First-principles data

AgBS2, (100)-oriented slab, about 13 Å thick, orientation given in the ordered crystal's axes, with tellurium in place of the outermost sulfur by DFT-PBEsol => mean distance to the nearest neighbour 2.006 Å, height between the outermost atoms 12.33 Å, distance from a replaced site to the nearest atom of the rest of the film 2.146 Å
Sm2BiO2 (I4/mmm), (101) surface, 3.8 Å film by DFT-PBEsol => mean distance to the nearest neighbour 2.397 Å, distance between the film's outermost nuclei 2.027 Å, shortest distance between two atoms 2.178 Å
MgSiPAs(010) (Cc), slab thickness = 16.5 Å by DFT-HSE06 => mean distance to the nearest neighbour 2.341 Å, distance between the film's outermost nuclei 15.32 Å, shortest distance between two atoms 2.219 Å
SrZnO2 (P3121), (10-10) surface, 11.4 Å film by DFT-HSE06 => mean distance to the nearest neighbour 2.026 Å, distance between the film's outermost nuclei 10.42 Å, shortest distance between two atoms 1.831 Å
Mg6La2Ge3 (P-62m), (10-10) surface, 7.1 Å film by DFT-r2SCAN => mean distance to the nearest neighbour 2.785 Å, distance between the film's outermost nuclei 5.350 Å, shortest distance between two atoms 2.604 Å
CdCN2(11-20) (R-3m), slab thickness = 15.9 Å by DFT-HSE06 => mean distance to the nearest neighbour 1.497 Å, distance between the film's outermost nuclei 14.25 Å, shortest distance between two atoms 1.220 Å
Al4Fe5Si(110) (P4/mmm), slab thickness = 4.0 Å by DFT-PBEsol => mean distance to the nearest neighbour 2.465 Å, distance between the film's outermost nuclei 2.832 Å, shortest distance between two atoms 2.387 Å
WV2TiN2(010) (Imm2), slab thickness = 8.4 Å by DFT-r2SCAN => mean distance to the nearest neighbour 1.993 Å, distance between the film's outermost nuclei 6.766 Å, shortest distance between two atoms 1.955 Å
Ga2PtHf2(001) (C2/m), slab thickness = 8.6 Å by DFT-r2SCAN => mean distance to the nearest neighbour 2.624 Å, distance between the film's outermost nuclei 7.097 Å, shortest distance between two atoms 2.541 Å
Zr2Ti2CN3 (R3m), (11-20) surface, 6.3 Å film by DFT-PBEsol => mean distance to the nearest neighbour 2.032 Å, distance between the film's outermost nuclei 4.710 Å, shortest distance between two atoms 1.938 Å
Tl2HgSiTe4 (I-42m), (001) surface, 17.5 Å film by DFT-PBEsol => mean distance to the nearest neighbour 2.797 Å, distance between the film's outermost nuclei 16.40 Å, shortest distance between two atoms 2.483 Å
MgCs2Cl4(001) (I4/mmm), slab thickness = 8.4 Å by DFT-HSE06 => mean distance to the nearest neighbour 2.803 Å, distance between the film's outermost nuclei 4.959 Å, shortest distance between two atoms 2.480 Å
AgBa4Ge(001) (C2/c), slab thickness = 6.2 Å by DFT-r2SCAN => mean distance to the nearest neighbour 3.240 Å, distance between the film's outermost nuclei 3.581 Å, shortest distance between two atoms 3.037 Å
ZnCdSSe(100) (Pmn2_1), slab thickness = 14.2 Å by DFT-HSE06 => mean distance to the nearest neighbour 2.397 Å, distance between the film's outermost nuclei 12.60 Å, shortest distance between two atoms 2.254 Å
imiterite (HgAg2S2), (010) surface, slab thickness = 11.8 Å by DFT-HSE06 => mean distance to the nearest neighbour 2.443 Å, distance between the film's outermost nuclei 10.30 Å, shortest distance between two atoms 2.379 Å
ZnPtSr2(010) (P2_1/m), slab thickness = 6.6 Å by DFT-r2SCAN => mean distance to the nearest neighbour 2.797 Å, distance between the film's outermost nuclei 4.600 Å, shortest distance between two atoms 2.471 Å
TiV2Cr (P4/mmm), (110) surface, 4.1 Å film by DFT-r2SCAN => mean distance to the nearest neighbour 2.328 Å, distance between the film's outermost nuclei 1.953 Å, shortest distance between two atoms 2.247 Å
AgMg3Ca2(10-10) (P6_3/mmc), slab thickness = 10.5 Å by DFT-r2SCAN => mean distance to the nearest neighbour 3.114 Å, distance between the film's outermost nuclei 8.784 Å, shortest distance between two atoms 2.938 Å
PbMgF6(11-20) (R-3), slab thickness = 5.3 Å by DFT-r2SCAN => mean distance to the nearest neighbour 1.953 Å, distance between the film's outermost nuclei 5.734 Å, shortest distance between two atoms 1.884 Å
NbPdZn2 (P4/mmm), (110) surface, 6.1 Å film by DFT-r2SCAN => mean distance to the nearest neighbour 2.598 Å, distance between the film's outermost nuclei 4.303 Å, shortest distance between two atoms 2.532 Å
CrAuTe2(10-10) (R-3m), slab thickness = 6.8 Å by DFT-PBEsol => mean distance to the nearest neighbour 2.607 Å, distance between the film's outermost nuclei 6.500 Å, shortest distance between two atoms 2.547 Å
VHfO4(001) (P2_1/c), slab thickness = 14.6 Å by DFT-r2SCAN => mean distance to the nearest neighbour 1.895 Å, distance between the film's outermost nuclei 14.41 Å, shortest distance between two atoms 1.692 Å
BaZn2Al (R3m), (11-20) surface, 6.5 Å film by DFT-r2SCAN => mean distance to the nearest neighbour 2.782 Å, distance between the film's outermost nuclei 5.072 Å, shortest distance between two atoms 2.547 Å
CrHfP(10-10) (P-62m), slab thickness = 11.4 Å by DFT-PBEsol => mean distance to the nearest neighbour 2.455 Å, distance between the film's outermost nuclei 10.07 Å, shortest distance between two atoms 2.327 Å
Mo, (001)-oriented slab, ~8 Å thick, outermost Mo replaced by Nb by DFT-PBEsol => mean distance to the nearest neighbour 2.519 Å, height between the outermost atoms 7.338 Å, distance from a replaced site to the nearest atom of the rest of the film 2.417 Å
layered perovskite RuSr2O4(100), slab thickness = 9.6 Å by DFT-r2SCAN => mean distance to the nearest neighbour 2.116 Å, distance between the film's outermost nuclei 8.004 Å, shortest distance between two atoms 1.872 Å
Al2GaAs3(11-20) (P3m1), slab thickness = 4.0 Å by DFT-r2SCAN => mean distance to the nearest neighbour 2.385 Å, distance between the film's outermost nuclei 2.457 Å, shortest distance between two atoms 2.382 Å
ordered Ga0.5Al0.5P(11-20) (R-3m), slab thickness = 3.8 Å by DFT-HSE06 => mean distance to the nearest neighbour 2.242 Å, distance between the film's outermost nuclei 2.527 Å, shortest distance between two atoms 2.196 Å
Co2CaB2N(100) (I4/mmm), slab thickness = 5.1 Å by DFT-r2SCAN => mean distance to the nearest neighbour 1.791 Å, distance between the film's outermost nuclei 3.638 Å, shortest distance between two atoms 1.370 Å
NiCO5 (P1), 2D sheet, 2-layer by r2SCAN+rVV10 => mean distance to the nearest neighbour 1.357 Å, height between the outermost atoms 9.275 Å, mean spacing of the layers 5.591 Å
InAlO3 (R3c), (11-20) surface, 7.7 Å film by DFT-HSE06 => mean distance to the nearest neighbour 1.891 Å, distance between the film's outermost nuclei 6.964 Å, shortest distance between two atoms 1.789 Å
Mg6Ir2Ag (P-3m1), (11-20) surface, 4.5 Å film by DFT-r2SCAN => mean distance to the nearest neighbour 2.669 Å, distance between the film's outermost nuclei 3.187 Å, shortest distance between two atoms 2.607 Å